Simulation summary

[PBE0-D3(BJ)] gaseous P(NCO)3: d_P-N (central atom-ligand bond) = 1.691 Å, IAO partial charge of the central P atom = 1.09 e, net atomic charge of the central phosphorus atom by Bader partitioning = 2.23 e